Calculated properties

## Nb₅Pt₄Cu (space group P4/mmm), neutral Cu monovacancy, 40-site supercell, all Δμ = 0 relative to the elemental phases
r2SCAN+SOC results
remark: doubtful
formation enthalpy: 2.3 eV

## Na₂AgTlF₆ (space group R3), neutral Tl antisite on the Na site (site 2 of 2), 30-site supercell, all Δμ = 0 relative to the elemental phases
r2SCAN+D3(BJ)-ATM results
formation enthalpy: 2.3 eV

## Ta₂MoN₃ (space group P6̄m2), neutral N monovacancy (next to 6 Ta), 24-site supercell, all Δμ = 0 relative to the elemental phases
PET-OMAD-S (machine-learned potential) results
formation enthalpy: 3.9 eV

## InGa₆Sb₇ (space group P1), neutral Ga monovacancy (site 1 of 6), 28-site supercell, all Δμ = 0 relative to the elemental phases
PET-OMat-S (machine-learned potential) results
formation enthalpy: 1.9 eV

## Ni₅Ga₆ (space group C2/m), neutral Ni monovacancy (site 2 of 3), 33-site supercell, μ_Ni at the Ni-rich limit
GAM results
remark: doubtful: it includes the strain energy of another functional's geometry
formation enthalpy: 1.5 eV

## HfRuPtSi₂ (space group I4̄m2), neutral Ru antisite on the Pt site, 45-site supercell, all Δμ = 0 relative to the elemental phases
r2SCAN+SOC results
formation enthalpy: 0.1 eV

## LaAu₉Zn₃ (space group P1̄), neutral Au interstitial, 26-site supercell, all Δμ = 0 relative to the elemental phases
PET-OMAD-S (machine-learned potential) results
formation enthalpy: 1.5 eV

## La₂Ga₂Sn (space group P4/mbm), neutral Sn monovacancy, 30-site supercell, all Δμ = 0 relative to the elemental phases
DFT (PBEsol) results
formation enthalpy: 2.7 eV

## LuNi4Cd (space group F-43m), neutral He interstitial, 24-atom cell, from the pure elements
DFT (r2SCAN) results
formation enthalpy: 3.7 eV

## Zr₃GaC₂ (space group P6₃/mmc), neutral Zr interstitial, 36-site supercell, all Δμ = 0 relative to the elemental phases
DFT (r2SCAN) results
formation enthalpy: 0.7 eV

## MgFeRhPt (space group F4̄3m), neutral Rh antisite on the Mg site, 32-site supercell, all Δμ = 0 relative to the elemental phases
DFT (r2SCAN) results
formation enthalpy: 1.6 eV

## MgPt6Bi (space group P4/mmm), neutral Mg vacancy, 32-atom cell, from the pure elements
r2SCAN+D3(BJ) results
formation enthalpy: 3.5 eV